## gaseous GaMe2(SMe), name: (methanethiolato)dimethylgallium
ωB97X-D3(BJ) results
Ga-C distance (center to ligand): 1.960 Å
Ga-S distance: 2.197 Å
C-Ga-C angle: 127 degrees
smallest C-Ga-S angle: 116 degrees
largest C-Ga-S angle: 117 degrees

## gaseous Ga(CF3)3⁻, doublet, anion of: tris(trifluoromethyl)gallium
ωB97X-D3(BJ) results
Ga-C distance (center to ligand): 2.069 Å
smallest C-Ga-C angle: 106 degrees
largest C-Ga-C angle: 107 degrees